{"compound": "aluminum germanide (Al6Ge5)", "space_group": "R-3c", "system": "Ag(Al), 1 in 24", "method": "r²SCAN+rVV10", "remark": "doubtful", "substitutional energy [eV]": 1.13}
{"compound": "Zr2Mn2AgLiS8", "space_group": "Imm2", "method": "BEEF-vdW", "remark": "not the ground state", "magnetic moment per atom [μB/atom]": 0.57}
{"compound": "manganese tin selenide (MnSnSe4)", "space_group": "P-1", "method": "rev-vdW-DF2", "magnetic moment per atom [μB/atom]": 0.48}
{"compound": "ordered Sr0.5Ca0.5GeN", "space_group": "P2_1/m", "method": "N12", "ΔH_f [eV per atom]": -0.50}
{"compound": "Mg2YAs2", "space_group": "P-3m1", "system": "(11-20) surface, 10.7 Å film", "method": "HSE", "remark": "doubtful: it includes the strain energy of another functional's geometry", "γ_surf [J m-2]": 0.89}
{"compound": "intermetallic La6RhCo2(11-20) surface", "space_group": "P-31m", "system": "13.9 Å film", "method": "r²SCAN+rVV10", "γ_surf [J m-2]": 0.99}
{"compound": "barium selenide (BaSe3)", "space_group": "P2_12_12", "system": "P(Se) (site 2 of 3), 1 in 24", "method": "r²SCAN", "substitutional energy [eV]": 1.59}
{"compound": "intermetallic AuAg2In", "space_group": "P4/mmm", "system": "Pb(In), 1 in 8", "method": "r²SCAN", "N(E) within ~0.4 eV of E_F [states/eV per atom]": 0.304}